First-principles data

Calculations on an ordered monolayer of the phosphonic acid C6H6F9O3P (R-PO(OH)2 → RPO3H* + H*, R = 1H,1H,2H,2H-perfluorohexyl, H* on a surface anion) on bare ZnO(10-10) in the wurtzite structure (areal density 2.98 nm⁻², 1-molecule supercell) with r²SCAN+rVV10 on rev-vdW-DF2 geometries (remark: not checked against measurements) yield a monolayer formation energy per molecule from the uncoated substrate and the vapor (negative values favorable) of -4.11 eV.